PbAuAs in P3m1, trigonal
functional: DFT (PBEsol)
bulk modulus K: 69 GPa